According to HSE06 ΔSCF on r2SCAN geometries, a Zn atom (with a share of the trapped electrons; neighbours O at 1.92, 1.93 and 2.37 Å; nearest metal Ga at 2.41 Å; 1.9 Å from the defect) at an O vacancy (charge 0; the missing O was bonded to 2 Ga and 1 Zn; nearest metals Ga at 1.7 Å, Ga at 1.8 Å, Zn at 1.9 Å, Zn at 2.9 Å and Zn at 3.6 Å) in amorphous InGaZnO4 of low density (5.24 g/cm³) (remark: not checked against measurements; a learned potential made the glass) has a Zn 2p XPS binding energy shift vs. the mean over Zn atoms in the defect-free film of -0.28 eV.

According to HSE06 ΔSCF on r2SCAN geometries, a Zn atom (neighbours O at 1.96, 1.99 and 2.01 Å; H at 1.78 Å; nearest metal Zn at 2.80 Å; 1.78 Å from the defect) at an O vacancy holding one H (charge +1; as H on metal; the missing O was bonded to 1 In and 3 Zn; nearest metals In at 1.9 Å, Zn at 2.0 Å, Zn at 2.0 Å, Zn at 2.3 Å and Zn at 3.4 Å) in amorphous indium-zinc oxide (1:3 In:Zn) (remark: not checked against measurements; a learned potential made the glass; includes a lasting rearrangement of the glass; without the cell's charged background, about 0.2 eV higher per unit of positive charge) has a Zn 2p XPS binding energy shift vs. the mean over Zn atoms in the defect-free film of 0.42 eV.